Simulation summary

formula	space group	functional	volumetric mass density [g/cm3]	cohesion energy [eV per atom]	electronic DOS g(EF) [per eV per atom]
SrYSc2GaSiS2	Pmmn	r²SCAN	4.14	4.98	0.408